Within DFT (r2SCAN), PdAuPbP2 (space group Cmcm, No. 63) is found to have a K0 of 92 GPa.
antimony triazide (space group P-1, No. 2) was studied in r²SCAN+rVV10, where its mean atomic volume equals 14.1 Å³ per atom.
Gd4Mn3O12 (space group P-1, No. 2) was studied in DFT (r2SCAN), where its mean atomic volume equals 11.4 Å³ per atom.
Within DFT (r2SCAN), Hf5CuSn3(11-20) (space group P63/mcm, No. 193) is found to have a work function Φ of 4.28 eV.